DFT results

We ran HSE06 on layered lithium niobite and found that its calculated direct band gap is 2.423 eV. When TeO3 in R-3c (+2.4% biaxial strain in the (0001) plane) is calculated with r²SCAN, the calculated direct band gap is 1.831 eV. When Be1 Se3 Te1 Zn3 in P3m1 is calculated with HSE06, the calculated direct band gap is 1.725 eV. When ordered Mg0.8Cd0.2O in I4/m (lattice fixed to that of Mg4ZnO5) is calculated with HSE06, the calculated direct band gap is 5.632 eV.